First-principles data

| Compound | Symmetry | Theory | Result |
|---|---|---|---|
| TiAt2 | P-3m1, No. 164 | r2SCAN+rVV10 | effective mass of electrons in the (001) plane 2.2 m₀; electron effective mass me* along the c direction 6.5 m₀ |
| Ba5Zn4Al | P4/mmm, No. 123 | r²SCAN | ε″ (interband, 0.5 eV) 45; ε″ (interband, 0.75 eV) 34; ε″ (interband, 1 eV) 27; ε″ (interband, 1.25 eV) 16; ε″ (interband, 1.5 eV) 13; ε″ (interband, 2 eV) 14 |
| Na3PdH5 | P4/mbm | r²SCAN | shortest Pd–H distance 1.63 Å; shortest Na–H distance 2.31 Å |
| Mn3Co | Immm, No. 71 | r²SCAN | Co-site Vzz 1.53 ×10²¹ V/m²; η of the EFG at Co 0.92; Co NQCC (absolute value) 15.5 MHz; highest Co NQR frequency 3.02 MHz |